Simulation summary

reactant complex of the gas-phase abstraction Ru(PhEt)(chd) + OH → Ru(cyclo[CH2CHCHCHCHCH])(PhEt) + H2O, doublet; PhEt: ethylbenzene, chd: 1,3-cyclohexadiene
functional: ωB97X-D3(BJ)
distance between the C and H atoms whose bond is broken in the reaction: 1.10 Å
Mayer bond order of the reaction's scissile C–H bond: 0.92
O-H bond distance (bond that forms during the reaction): 2.52 Å
Mayer bond index of the O-H bond that the reaction creates: 0.00

intermediate in the gas-phase exchange of ligands between IrF6 and BH3 to give IrHF5 and BH2F, quartet, whose only reacting bonds are the old Ir-F and the new B-F
functional: ωB97X-D3(BJ)
distance between the Ir and F atoms whose bond is broken in the reaction: 2.02 Å
Mayer bond order of the reaction's scissile Ir–F bond: 0.44
distance between the B and H atoms whose bond is broken in the reaction: 5.44 Å
Mayer bond order of the reaction's scissile B–H bond: 0.00
Ir-H bond distance (bond that forms during the reaction): 4.34 Å
Mayer bond index of the Ir-H bond that the reaction creates: 0.00

ring scission on Cu(111) (*cyclo[CHCHCHCHCHCHCHCH] → *CHCHCHCHCHCHCHCH)
functional: RPBE//rev-vdW-DF2
remark: only an estimate, as no saddle converged
TS energy vs. gas-phase reactant: 2.24 eV

Sc-doped polar orthorhombic ZrO2 (Pca2₁) with Sc on 6.25% of cation sites and charge-compensating vacancies on 1.56% of O sites, Zr30Sc2O63 SQS (one configuration), (111) film strained biaxially by -2%, collective polarization reversal with role reversal of polar and spacer layers
functional: PBEsol
remark: not checked against measurements
ΔEsw (switching barrier): 36.6 meV per formula unit
ΔE between final and initial polarization states, E_final − E_initial, with dopants kept on their original sites: 18.8 meV per formula unit
ferroelectric polarization Ps along c, half of the total reversal 2P_s: 54.9 μC/cm²

CH3CHO(a) → CH2CHO(a) + H(a) on the Ru(0001) facet
functional: harmonic transition-state theory on RPBE//rev-vdW-DF2
log₁₀ of the forward rate constant kf (s⁻¹) at 200 °C: 10.8
log₁₀ of the forward rate constant kf (s⁻¹) at 300 °C: 11.2
log₁₀ of the forward rate constant kf (s⁻¹) at 400 °C: 11.5
300 °C reverse rate constant per site at unit coverages, log10(k/s⁻¹): 8.0
log10 of the reactive sticking coefficient at 300 °C: -5.4

amorphous oxide with a metal composition of In:Ga:Zn = 4:2:3, O atom (bonded to 2 In and 1 Zn at 1.89 to 2.09 Å), quenched structure 2, no defects
functional: LAK on r2SCAN geometries
remark: such values missed their lab check; a learned potential made the glass
¹⁷O quadrupole coupling constant (C_Q): 3.77 MHz

gaseous TeCl3, name: tellurium trichloride
functional: ωB97X-D3(BJ)
min. Te-Cl distance (centre to ligand): 2.283 Å
longest center-to-ligand Te–Cl distance: 2.405 Å
smallest Cl–Te–Cl bond angle: 90 °
θ_max(Cl–Te–Cl): 152 °

otherwise H-terminated Si(001)-(2×1), reaction SiH3* + H* → SiH2* + H2(g) (elimination from an adsorbed fragment; the group's H leaves with the other site's H, and its Si atom bonds to that site) at neighbouring atoms of two dimers in one row (Ge-SiH3 and Ge-H), surface cell area 2.36 nm²
functional: r2SCAN+rVV10
Si-Ge bond length of the newly formed bond in the product: 2.45 Å